First-principles data

Sc6IrRuPt4 in #12 | BLYP (remark: doubtful: the cells may differ in a second way, such as a distortion that only some of them made, so their differences needn't come from the stated change) | density of states within about 0.4 eV of the Fermi energy 0.572 states/eV per atom
MnAu3S4 in I-42m | TM | density of states within about 0.4 eV of the Fermi energy 0.516 states/eV per atom | spin polarization near EF 43.88 % | highest spin moment of any atom 2.645 Bohr magnetons
Fe6Sn3SiGe2 in Immm | HSE | density of states within about 0.4 eV of the Fermi energy 0.191 states/eV per atom | formation energy referenced to the Fm-3m phases of Fe2SnGe and Fe2SnSi 3.417 meV/atom
Mo4S2Se5Te in #156, in the Ti4S2Se5Te lattice | LDA | density of states within about 0.4 eV of the Fermi energy 0.705 states/eV per atom
HfNbVN3 in P312 | r2SCAN+rVV10 | density of states within about 0.4 eV of the Fermi energy 0.315 states/eV per atom | spin polarization near EF -43.95 % | highest spin moment of any atom 1.539 Bohr magnetons
Pt4S2Se5Te in #156, +1% biaxial strain parallel to (0001) | optB88-vdW | density of states within about 0.4 eV of the Fermi energy 0.279 states/eV per atom
face-centered cubic ruthenium | rSCAN | density of states within about 0.4 eV of the Fermi energy 1.073 states/eV per atom
ZrTiV10 in #12 | LDA | density of states within about 0.4 eV of the Fermi energy 1.661 states/eV per atom